Simulation summary

* Au7Ni in I4/mmm: r2SCAN atomic volume 16.7 A^3/atom